DFT results

GaAl2InAs2Sb2 (Cm) by N12 -> electron band mass 0.07 m_e
VWTi2C4 (C2/m) by GGA-PBEsol -> mean atomic volume 9.7 Å³ per atom